Simulation summary

With r²SCAN, we obtain for tetragonal Ca2Au5Al2 (P4/mmm) a real part ε1 of the complex permittivity for 633 nm light of -12 and a dielectric loss factor ε″ at 633 nm wavelength of 14.

Calculations on rhombohedral AgSn2Se3S (R-3m) with r2SCAN+rVV10 yield a real part ε1 of the complex permittivity for 633 nm light of 8.2 and a dielectric loss factor ε″ at 633 nm wavelength of 4.1.

With r²SCAN, we obtain for tetragonal Sc6NiRh (I4/mmm) a real part ε1 of the complex permittivity for 633 nm light of -1.4 and a dielectric loss factor ε″ at 633 nm wavelength of 11.

With r²SCAN, we obtain for tetragonal CaZrPt2 (P4/mmm) a real part ε1 of the complex permittivity for 633 nm light of -3.7 and a dielectric loss factor ε″ at 633 nm wavelength of 12.

Calculations on monoclinic Y3Pd7Ge4 (C2/m) with r²SCAN yield a real part ε1 of the complex permittivity for 633 nm light of -0.57 and a dielectric loss factor ε″ at 633 nm wavelength of 16.

Calculations on orthorhombic Ti6NiC4 (Cmcm) with r²SCAN yield a real part ε1 of the complex permittivity for 633 nm light of 4.8 and a dielectric loss factor ε″ at 633 nm wavelength of 15.

Calculations on cubic Ni2CoAl (F-43m) with r²SCAN yield a real part ε1 of the complex permittivity for 633 nm light of -11 and a dielectric loss factor ε″ at 633 nm wavelength of 16.

Calculations on monoclinic CaPdAu11 (C2/m) with r²SCAN yield a real part ε1 of the complex permittivity for 633 nm light of -8.3 and a dielectric loss factor ε″ at 633 nm wavelength of 12.